Sr2SeSO2 (space group R3m) | r2SCAN meta-GGA | hole mass (harmonic mean over directions): 0.972 m_e